amorphous ZrF4 model, reaction Zr* + 4 F* + 4 Ga(NMe2)3(g) → Zr vacancy + Zr(NMe2)4(g) + 4 GaF(NMe2)2(g) at a top Zr atom (originally bonded to 6 F), 1.39 nm² surface cell by HSE06-D3(BJ)//r²SCAN+rVV10 (remark: r2SCAN+rVV10 missed its lab check on which materials etch; one site of one small amorphous model) -> overall energy of reaction per atom etched 4.63 eV